When Na3CuTa3NbO12 (R3) is calculated with r²SCAN, the volumetric mass density is 6.88 g/cc, the decomposition energy (negative if stable) is 45 meV atom⁻¹ and the energy of cohesion is 6.25 eV per atom.